{"compound": "Cs8BaPbBr12", "space_group": "R-3", "method": "r2SCAN", "remark": "doubtful: it includes the strain energy of another functional's geometry", "mixing energy relative to Cs₄PbBr₆ and Cs₄BaBr₆ in the R3̄c structure [meV/atom]": 0.217}